Q: What does r2SCAN give for tetragonal Al₅Ti₄Pt [P4/m] (+1.2% [001] uniaxial strain)?
A: The average transverse strain is -0.468 %.